monoclinic ordered In₀.₈Al₀.₂N (space group #8), -0.5% biaxial strain in the (001) plane by DFT (r2SCAN) -> longest distance from In to its first shell of neighbours 2.188 Å, strain normal to the (001) plane 0.524 %
triclinic InGaAl₁₀N₁₀As₂ (space group #1), +3% uniaxial strain along [100] by DFT (r2SCAN) -> longest distance from In to its first shell of neighbours 2.238 Å, mean transverse strain -0.781 %
Fe3In4 (space group C2/m), at 4 GPa by DFT-PBEsol -> longest distance from In to its first shell of neighbours 2.826 Å, change in volume -4.826 %
monoclinic NaInAs (space group #12), -0.5% biaxial strain in the (001) plane by DFT-PBEsol -> longest distance from In to its first shell of neighbours 2.853 Å, strain normal to the (001) plane 0.718 %
monoclinic InB₃P₃As (space group #8), +0.5% biaxial strain in the (001) plane by DFT (r2SCAN) -> longest distance from In to its first shell of neighbours 2.443 Å, strain normal to the (001) plane -0.387 %
orthorhombic In₆PAs₅ (space group #21), +3% biaxial strain in the (100) plane by DFT (r2SCAN) -> longest distance from In to its first shell of neighbours 2.669 Å, strain normal to the (100) plane -3.320 %
triclinic In₂GaBNP₃ (space group #1), +1% biaxial strain in the (010) plane by hybrid DFT (HSE06) -> longest distance from In to its first shell of neighbours 2.672 Å, strain normal to the (010) plane -0.687 %
monoclinic In₈Ge₃ (space group #12), +1.2% biaxial strain in the (001) plane by DFT-PBEsol -> longest distance from In to its first shell of neighbours 3.425 Å, strain normal to the (001) plane -1.053 %
triclinic AgAu₅In₄Sb₄ (space group #2), +1% biaxial strain in the (100) plane by DFT (r2SCAN) -> longest distance from In to its first shell of neighbours 2.928 Å, strain normal to the (100) plane -1.017 %
orthorhombic indium monosulfide (space group #58), -3% uniaxial strain along [100] by hybrid DFT (HSE06) -> longest distance from In to its first shell of neighbours 2.798 Å, mean transverse strain 0.493 %
monoclinic In₂ZnSiO₄ (space group #12), +3% biaxial strain in the (001) plane by DFT (r2SCAN) -> longest distance from In to its first shell of neighbours 2.397 Å, strain normal to the (001) plane -1.705 %
orthorhombic Pt₃Pd₂In (space group #70), at 10 GPa by DFT (r2SCAN) -> longest distance from In to its first shell of neighbours 2.811 Å, change in volume -4.183 %
monoclinic hexaindium heptasulfide (space group #11), +1.6% uniaxial strain along [010] by DFT (r2SCAN) -> longest distance from In to its first shell of neighbours 3.112 Å, mean transverse strain -0.479 %
wolframite indium niobate, -1.6% uniaxial strain along [100] by DFT (r2SCAN) -> longest distance from In to its first shell of neighbours 2.239 Å, mean transverse strain 0.643 %
orthorhombic Al₂InAs₃ (space group #36), +0.75% uniaxial strain along [001] by hybrid DFT (HSE06) -> longest distance from In to its first shell of neighbours 2.648 Å, mean transverse strain -0.146 %
orthorhombic InGa₄P₃Sb₂ (space group #44), +0.8% uniaxial strain along [001] by hybrid DFT (HSE06) -> longest distance from In to its first shell of neighbours 2.750 Å, mean transverse strain -0.238 %